Relaxed structures from a DFT study of the reaction AlCl3* → AlCl2* + Cl* on Al-terminated Al3Ta(110) precovered with 8.6 Cl per nm²

They can include metastable forms and reference structures, such as a clean host or a free molecule. Learned potentials proposed many of the starting structures, and made any amorphous part.

A slab (Al66Cl12Ta18), relaxed in rev-vdW-DF2 with the first 48 atoms held:
96
Lattice="10.8783 0 0 -2.7196 12.8247 0 0 0 25" pbc="T T F"
Al 1.36 2.138 6
Al 4.079 2.138 6
Al 6.799 2.138 6
Al 9.518 2.138 6
Al -1.36 6.412 6
Al 1.36 6.412 6
Al 4.079 6.412 6
Al 6.799 6.412 6
Al -1.36 10.687 6
Al 1.36 10.687 6
Al 4.079 10.687 6
Al 6.799 10.687 6
Al 0 0 7.36
Ta 2.72 0 7.36
Al 5.439 0 7.36
Ta 8.159 0 7.36
Ta 0 4.275 7.36
Al 2.72 4.275 7.36
Ta 5.439 4.275 7.36
Al 8.159 4.275 7.36
Al 0 8.55 7.36
Ta 2.72 8.55 7.36
Al 5.439 8.55 7.36
Ta 8.159 8.55 7.36
Al 1.36 2.138 8.72
Al 4.079 2.138 8.72
Al 6.799 2.138 8.72
Al 9.518 2.138 8.72
Al -1.36 6.412 8.72
Al 1.36 6.412 8.72
Al 4.079 6.412 8.72
Al 6.799 6.412 8.72
Al -1.36 10.687 8.72
Al 1.36 10.687 8.72
Al 4.079 10.687 8.72
Al 6.799 10.687 8.72
Ta 0 0 10.079
Al 2.72 0 10.079
Ta 5.439 0 10.079
Al 8.159 0 10.079
Al 0 4.275 10.079
Ta 2.72 4.275 10.079
Al 5.439 4.275 10.079
Ta 8.159 4.275 10.079
Ta 0 8.55 10.079
Al 2.72 8.55 10.079
Ta 5.439 8.55 10.079
Al 8.159 8.55 10.079
Al 4.078 2.16 11.445
Al -1.351 6.422 11.394
Al 1.379 6.423 11.41
Al 4.103 6.394 11.405
Al 6.804 6.395 11.44
Al -1.338 10.674 11.418
Al 4.038 10.662 11.37
Al 6.793 10.656 11.418
Al 6.791 2.147 11.472
Al 9.516 2.149 11.587
Al 1.356 2.191 11.591
Al 1.36 10.655 11.611
Ta -0.001 4.397 12.698
Ta 2.77 8.462 12.75
Ta 8.185 8.511 12.728
Ta 2.687 0.008 12.845
Ta 5.451 4.312 12.785
Ta 5.425 12.733 12.777
Al 5.436 0.004 12.921
Al 8.171 4.317 12.868
Al 2.709 4.36 12.932
Al 0.028 8.483 12.927
Al 5.466 8.499 12.911
Al 8.12 12.737 12.9
Al 4.175 10.67 13.931
Al 7.354 2.028 14.148
Al 3.859 2.158 14.103
Al -1.353 6.398 14.105
Al 4.091 6.441 14.12
Al 6.845 10.446 14.132
Al -1.342 10.578 14.085
Al 1.362 6.389 14.236
Al 6.827 6.461 14.28
Al 1.344 1.35 14.834
Cl -0.185 3.061 14.868
Al 0.964 11.829 15.119
Cl 2.564 9.719 15.165
Cl 5.645 3.188 15.261
Al 9.01 0.095 15.357
Cl 2.724 2.645 16.132
Cl 8.388 5.891 16.054
Cl 5.184 6.862 16.093
Cl -0.497 10.321 16.225
Cl 1.324 6.468 16.411
Cl 6.118 10.827 16.426
Cl 0.198 0.314 16.526
Cl 8.024 1.638 16.614
Cl 2.082 12.653 16.758
